First-principles data

Crystal; System; Method; Magnetic moment of the Co solute [μB]
Co at the Σ9 (114)[1-10] symmetric tilt grain boundary in fcc Rh; substituting for Rh, 0.82 solute atoms per nm²; LDA; 1.51